According to LDA, Lu2S2Te in P-3m1, no. 164 has a hole effective mass (harmonic mean over directions) of 0.307 mₑ.